Calculated properties

[r2SCAN] initially bare Mo(110), then modified (added Cl: 10.7 per nm²), recoil ejection of Cl from the surface, kick along the outward normal to the Cl atom, which has 1 Cl-Mo bond to the surface and is outermost, 0.84 nm² cell at 0 K (remark: this method missed its lab check on differences between elements' cohesive energies): frozen-atom removal energy (to take neutral Cl far away with every atom frozen) = 3.33 eV
[r2SCAN+rVV10 on r2SCAN geometries] (001) face of monoclinic HfO₂, reconstructed while bare and then modified by replacing O with 2 F at 2.8 per nm², recoil ejection of Hf from the surface, 0 K, 1.06 nm² cell, Hf kicked outward along the normal, 4 Hf-O and 2 Hf-F bonds to the surface, 1.21 Å below the topmost atom (remark: not checked against measurements): frozen-atom removal energy (to take neutral Hf far away with every atom frozen) = 25.86 eV
[RPBE on r2SCAN geometries] HCl-modified Ge(100) (0.8 HCl nm⁻² added to the bare p(2×2) buckled-dimer surface), recoil ejection of Cl from the surface, chlorine at the very top of the slab, attached through 1 Cl–Ge bond, recoiling perpendicularly outward, 0 K, 1.28 nm² cell (remark: the same calculation in r2SCAN missed its lab check on differences between elements' cohesive energies): frozen-atom removal energy (to take neutral Cl far away with every atom frozen) = 3.43 eV
[HSE06 on r2SCAN geometries] α-quartz SiO₂(0001) with 9.7 geminal silanols per nm² after addition of 4.2 HCl per nm², recoil ejection of HCl from the surface, HCl kicked as a whole along the outward surface normal, no covalent bonds to the surface, H 0.93 Å below the highest atom, 1.44 nm² cell, 0 K (remark: not checked against measurements): frozen-atom removal energy (to take neutral HCl far away with every atom frozen) = 0.21 eV
[RPBE on r2SCAN geometries] S-modified Cu(111) (6.1 S nm⁻² added to the bare surface), recoil ejection of S from the surface, topmost S, bonded to 3 Cu atoms of the slab, initial velocity along the outward normal, 0.66 nm² supercell, T = 0 K (remark: the same calculation in r2SCAN missed its lab check on differences between elements' cohesive energies): frozen-atom removal energy (to take neutral S far away with every atom frozen) = 3.65 eV
[HSE06 on r2SCAN geometries] Si(100)-(2×1), with one Cl on each dimer atom, then modified (Cl replaced by F: 0.8 per nm²), recoil ejection of SiF from the surface, kick along the outward normal to the group SiF as a whole, which has 3 Si-Si bonds to the surface and whose Si lies 1.95 Å below the highest atom, 1.18 nm² cell at 0 K (remark: the same calculation in r2SCAN missed its lab check on differences between elements' cohesive energies): frozen-atom removal energy (to take neutral SiF far away with every atom frozen) = 6.30 eV
[r2SCAN] initially bare TiN(100), with N replaced by 2 O at 11.2 per nm², recoil ejection of O from the surface, T = 0 K, cell area A = 0.71 nm², outward recoil ⊥ surface, O bound to 2 substrate Ti atoms, height −0.08 Å relative to the topmost atom (remark: not checked against measurements): frozen-atom removal energy (to take neutral O far away with every atom frozen) = 9.18 eV